{"formula": "cubic scandium sesquioxide", "case": "O vacancy paired with substitutional F on the O site, defect charge of -1", "xc": "r²SCAN", "remark": "such values missed their lab check, which had only other elements", "Sc 2p E_B(defective) − E_B(pristine) in the initial-state picture for an atom 3.6 Å from the defect centre [eV]": 0.07, "Sc 2p E_B(defective) − E_B(pristine) in the initial-state picture for an atom 3.7 Å from the defect centre [eV]": -0.99, "Sc 2p E_B(defective) − E_B(pristine) in the initial-state picture for an atom 4.1 Å from the defect centre [eV]": -0.80, "Sc 2p E_B(defective) − E_B(pristine) in the initial-state picture for an atom 4.7 Å from the defect centre [eV]": -0.81}